Simulation summary

Crystal	System	Functional	Remark	Result
isolated system of one neutral aluminum atom and one neutral xenon atom	ΔE = E<sub>pair</sub> − ΣE_atom, lowest electronic state identified	scalar-relativistic CCSD(T)	not checked against measurements	two-body interaction energy at 2 Å separation 4.910 eV; two-body interaction energy at 2.2 Å separation 2.604 eV; two-body interaction energy at 2.4 Å separation 1.400 eV; two-body interaction energy at 2.6 Å separation 0.751 eV; two-body interaction energy at 2.8 Å separation 0.391 eV; two-body interaction energy at 3 Å separation 0.188 eV
atomic Si adsorbed on Si-terminated C54-TiSi2(111)	-	rev-vdW-DF2	the surface itself rearranges	net adsorbate charge (Bader partitioning of the electron density) -0.19 e; work function change upon adsorption at one adsorbate per 1.36 nm² 0.07 eV; wavenumber of the stiffest harmonic adsorbate mode 314 cm-1
organosilicate glass (SiCOH) with CH3/Si = 2/3 (Si<sub>27</sub>C<sub>18</sub>O<sub>45</sub>H<sub>54</sub> model)	reaction Si-CH3 + HBr → Si-Br + CH4 of one molecule with one Si-CH3 bond, at one 1.85 Å bond picked for a low product, with the attacked Si bonded to 3 O and 1 C, and the leaving C to 3 H and 1 Si at angles of 111°, 111° and 111° to the bond, with the molecule beside it, before it reacts	r²SCAN+rVV10	the glass is a bond-switching model	net Bader charge of the silicon atom under attack 3.15 e; Bader charge on the leaving C atom -0.75 e; net atomic charge of the molecule's Br from Bader analysis -0.21 e; transferred-H Bader charge 0.21 e
CH<sub>2</sub>CHC* → CHCHC* + H* on Al/Sc-terminated Al<sub>3</sub>Sc(111)	-	optB88-vdW//rev-vdW-DF2	the same calculation in rev-vdW-DF2 missed its lab check	forward activation barrier from the adsorbed reactant 0.55 eV